1. non-crystalline InGaZnO4, reaction In-O + NH3 → In-NH2 + H-O of one molecule with one In-O bond, at one 2.12 Å bond picked for a low transition state, with the attacked In bonded to 6 O, and the leaving O to 1 Zn and 2 In at angles of 116° and 138° to the bond, with the molecule beside it, before it reacts: r2SCAN+rVV10 (remark: a learned potential made the glass; other bonds change too) attacked-In Bader charge 1.95 e, Bader effective charge of the departing O atom -1.27 e, QTAIM charge of the molecule's N atom -1.32 e, q_Bader(transferred H) 0.46 e